{"compound": "NiPd3", "space_group": "P4/nmm, No. 129", "method": "EAM (force field)", "single-crystal elastic constant C44 [GPa]": 74.05, "Poisson's ratio from the Hill-averaged bulk and shear moduli": 0.371, "longitudinal acoustic velocity (polycrystalline average) [km/s]": 4.599, "transverse sound velocity vt of the polycrystalline aggregate [km/s]": 2.081, "θD from the mean sound velocity [K]": 290.6}
{"compound": "Ga3Al3P4As2", "space_group": "P3m1, No. 156", "method": "PET-OMAD-S (machine-learned potential)", "single-crystal elastic constant C44 [GPa]": 36.04, "Poisson's ratio from the Hill-averaged bulk and shear moduli": 0.269, "Vickers hardness (empirical model) [GPa]": 6.206, "longitudinal acoustic velocity (polycrystalline average) [km/s]": 5.929, "transverse sound velocity vt of the polycrystalline aggregate [km/s]": 3.334, "θD from the mean sound velocity [K]": 399.7}